r2SCAN meta-GGA run on BaLaAg10 [Pmmm], (010)-oriented surface finished: E_surf = 0.8 J/m2
r2SCAN meta-GGA run on Ir3PtZnGa3 [P4mm], (001)-oriented surface finished: E_surf = 1.4 J/m2
r2SCAN+rVV10 run on Zn5Sn2Si3N10 [I-4], (310)-oriented surface (remark: may be polar) finished: E_surf = 2.3 J/m2
r2SCAN meta-GGA run on ZrRuIrGa [Pmmm], (111)-oriented surface finished: E_surf = 1.9 J/m2
r2SCAN meta-GGA run on YHf2N3 [P-3m1], (10-11)-oriented surface finished: E_surf = 2.0 J/m2
r2SCAN meta-GGA run on HfZr2TaC2N2 [Cmmm], (100)-oriented surface finished: E_surf = 1.6 J/m2
r2SCAN meta-GGA run on HfTiPd2 [I4/mmm], (213)-oriented surface finished: E_surf = 1.8 J/m2
r2SCAN+rVV10 run on CuZnTeI [R3m], (0001)-oriented surface finished: E_surf = 0.4 J/m2
r2SCAN meta-GGA run on Sc7RhO12 [C2/c], (11-1)-oriented surface finished: E_surf = 1.2 J/m2
r2SCAN meta-GGA run on Nb2MoCN2 [P-6m2], (11-20)-oriented surface finished: E_surf = 3.1 J/m2
DFT (PBEsol) run on Zr4BN [Imma], (101)-oriented surface finished: E_surf = 2.0 J/m2
r2SCAN meta-GGA run on TaMoC2 [P63/mmc], (10-12)-oriented surface finished: E_surf = 2.7 J/m2